Computed values

Crystal  Symmetry  System  Method  Result
MgSiBi₂  P4/mmm  -  MS-B86bl  DOS within ~0.2 eV of E_F 0.527 states/eV per atom; mean Fermi velocity ⟨v_F⟩ 9.001 10⁵ m/s
TiAu₆Sn  C2/m  under biaxial strain of +0.75% in the (001) plane  PBEsol  DOS within ~0.2 eV of E_F 0.494 states/eV per atom; energy difference ΔE with respect to the unstrained lattice 0.746 meV/atom; half-trace of the in-plane stress tensor (compression negative) 0.940 GPa
NiTeBr  C2/m  -  r2SCAN+D3(BJ)  DOS within ~0.2 eV of E_F 0.787 states/eV per atom
AuCu2Li  I-4m2  on the lattice of AuCu2Mg  HSE06  DOS within ~0.2 eV of E_F 0.247 states/eV per atom; mean Fermi velocity ⟨v_F⟩ 11.24 10⁵ m/s
Nb₂BiS₆  C2/m  -  optB88-vdW  DOS within ~0.2 eV of E_F 0.170 states/eV per atom
Cr₆GaGe  Pm3̄  under biaxial strain of -1.2% in the (001) plane  r2SCAN-L  DOS within ~0.2 eV of E_F 0.762 states/eV per atom
C40 titanium disilicide  -  -  MS-B86bl  DOS within ~0.2 eV of E_F 0.380 states/eV per atom
Np2Rh2Sn  P4/mbm  -  rVV10  DOS within ~0.2 eV of E_F 1.884 states/eV per atom; spin polarization near the Fermi level 68.85 %; maximum atom-resolved spin moment 3.070 μ_B